Calculated properties

interstitial H near the interface of amorphous HfO2 on monolayer WS2, 0.4 Å into the monolayer WS2 from interface 2, bonded to 1 O at charge +1, bonded to 1 Hf at charge -1
functional: TASK
remark: one site in one model; one charge is only metastable; the same calculation in HSE06 missed its lab check
CTL (+1/0) referenced to the VBM of single-layer WS2: 4.09 eV
CTL (+1/-1) referenced to the VBM of single-layer WS2: 2.48 eV